Computed values

Formula  Space group  Theory  Remark  Result  expt.
Cs2(SeH)I  P2_1/m, No. 11  r2SCAN+rVV10  -  average Cs Bader charge 0.80 e; average H Bader charge -0.15 e; average Se Bader charge -0.68 e; average I Bader charge -0.78 e  -
Tl2SnS3  C2/m, No. 12  DFT-HSE06  -  calculated smallest valence-to-conduction band separation at the same k-point 1.48 eV; calculated band-gap energy (incl. SOC) 1.16 eV; calculated minimum direct band gap with spin-orbit coupling 1.45 eV  band gap 1.44 eV (monoclinic), band gap 1.44 eV (indirect)
ErInSnCl6  P312, No. 149  r2SCAN+rVV10 shifted to the HSE06 gap  4f levels left out  E_onset (direct absorption, α = 1/μm) 4.10 eV; calculated absorption onset energy minus bandgap 0.04 eV; E_onset (direct absorption, α = 10/μm) 4.52 eV; α at 589 nm (direct transitions only) 0.00 per μm; ideal solar cell efficiency for a 0.5 μm thick absorber with direct absorption only 0.0 %  -
MnNiPd3  Cmcm, No. 63  DFT-r2SCAN  -  cell volume per atom 14.0 Å3/atom  -
AgPtPS2  Cmc2_1, No. 36  DFT-r2SCAN  -  electric field gradient (EFG) Vzz at silver nuclei -10.1 ×10²¹ V/m²; Ag-site field-gradient asymmetry parameter 0.79; electric field gradient (EFG) Vzz at phosphorus nuclei 5.06 ×10²¹ V/m²; P-site field-gradient asymmetry parameter 0.02  -
GeO2N  Pm  r2SCAN+rVV10  -  cell volume per atom 14.2 Å3/atom  -
Ba2CoInO5  P21  r2SCAN+U  -  Pugh's ratio B/G 2.34; vl 4.44 km/s; transverse sound velocity 2.32 km/s; Debye sound velocity vD 2.59 km/s; Debye temperature 308 K; κ_min 0.80 W m-1 K-1  -
CsK2CeBr8  P2/m  r2SCAN+rVV10  -  ratio of absorption cross-section to particle volume for a small sphere suspended in water at wavelengths of 400 to 700 nm 8.4 μm²/μm³; ratio of absorption cross-section to particle volume for a small sphere suspended in water at wavelengths of 700 to 1350 nm 13 μm²/μm³  -